{"formula": "Rh₂RuScB", "sg": "P4/mmm, no. 123", "xc": "r2SCAN meta-GGA", "Sc 3d electron count per atom (filled states)": 1.7, "occupied Sc 3d band centre relative to EF [eV]": -2.14, "Ru 4d electron count per atom (filled states)": 7.3, "occupied Ru 4d band centre relative to EF [eV]": -2.18, "Rh 4d electron count per atom (filled states)": 8.2, "occupied Rh 4d band centre relative to EF [eV]": -2.89}
{"formula": "Al₇ZnAg₄", "sg": "P-3m1, no. 164", "xc": "r2SCAN meta-GGA", "DOS at the Fermi level [per eV per atom]": 0.24}
{"formula": "ZnEuAsF", "sg": "P4/nmm, no. 129", "xc": "r2SCAN shifted to the HSE06 gap", "calculated energy difference ΔE (absorption onset minus band gap) [eV]": 0.08, "energy at which direct absorption first reaches 10 per micrometre [eV]": 1.69, "α at 589 nm (direct transitions only) [per μm]": 8.5, "photovoltaic efficiency limit of a 0.5 μm film from direct optical transitions [%]": 31.0}
{"formula": "Rb₂SiS₄", "sg": "C2/m, no. 12", "xc": "HSE06 hybrid DFT", "calculated Eg [eV]": 3.6}